DFT results

Within r2SCAN + T-matrix and Boltzmann transport, Ga(Si) in 4H-CSi (4H, hex. Si site, net charge -1, 1E+20 defects/cc, excl. free-carrier scattering, orientation avg.) (remark: this method missed its lab check on dopants that give free carriers; the defect's scattering is probably a little low) is found to have a phonon heat conductivity at a temperature of 200 K of 378 W m⁻¹ K⁻¹, a phonon heat conductivity at a temperature of 400 K of 153 W m⁻¹ K⁻¹ and a phonon heat conductivity at a temperature of 600 K of 102 W m⁻¹ K⁻¹.